Compound & Case & Functional & Remark & Result \\
\hline
vacuum-separated ZrO2 (001) slab containing 6 cation layers and constructed from the monoclinic structure (space group P21/c) & with 2 NH3 taken up on each face per 27 Å² cell & r2SCAN+rVV10 & not checked against measurements & cation layer 1 effective coordination number (layers numbered from the surface, mean of top and bottom) 6.5; cation layer 2 effective coordination number (layers numbered from the surface, mean of top and bottom) 6.7; cation layer 3 effective coordination number (layers numbered from the surface, mean of top and bottom) 6.7 \\
a free-standing (101) film of 8 cation layers cut from polar orthorhombic (Pca21) HfO2 & polar axis c, at -3% biaxial strain, with 1 × (OH⁻ added on the positive face and H⁺ added on the negative face) per 34 Å² cell & r2SCAN+rVV10 & not checked against measurements & effective coordination number CN_eff for cation plane 1, starting from the surface with positive polarization charge 5.2; effective coordination number CN_eff for cation plane 2, starting from the surface with positive polarization charge 6.8; effective coordination number CN_eff for cation plane 3, starting from the surface with positive polarization charge 6.8; effective coordination number CN_eff for cation plane 4, starting from the surface with positive polarization charge 6.7; effective coordination number CN_eff for cation plane 5, starting from the surface with positive polarization charge 6.7; effective coordination number CN_eff for cation plane 6, starting from the surface with positive polarization charge 6.8 \\
substrate-free Hf0.5Zr0.5O2 film with a thickness of 6 cation layers, cut parallel to the (001) plane of the polar Pca21 crystal & polar axis c, Hf and Zr in alternate planes, with 1 HF taken up on each face per 26 Å² cell, faces named by its polarization as cut & r2SCAN+rVV10 & not checked against measurements; the film left that phase as it relaxed, and what it became depends on the search & effective coordination number CN_eff for cation plane 1, starting from the surface with positive polarization charge 5.9; effective coordination number CN_eff for cation plane 2, starting from the surface with positive polarization charge 6.7; effective coordination number CN_eff for cation plane 3, starting from the surface with positive polarization charge 6.8; effective coordination number CN_eff for cation plane 4, starting from the surface with positive polarization charge 6.8; effective coordination number CN_eff for cation plane 5, starting from the surface with positive polarization charge 6.7; effective coordination number CN_eff for cation plane 6, starting from the surface with positive polarization charge 5.9 \\
isolated slab of 10 cation layers cleaved from bulk rutile TiO2 (P42/mnm) along the (100) plane & bare & r2SCAN+rVV10 & not checked against measurements & eff. coordination no., cation layer 1 from the higher-vacuum-level side 4.5; eff. coordination no., cation layer 2 from the higher-vacuum-level side 5.7; eff. coordination no., cation layer 3 from the higher-vacuum-level side 5.9; eff. coordination no., cation layer 4 from the higher-vacuum-level side 5.9; eff. coordination no., cation layer 5 from the higher-vacuum-level side 6.0; eff. coordination no., cation layer 6 from the higher-vacuum-level side 6.0 \\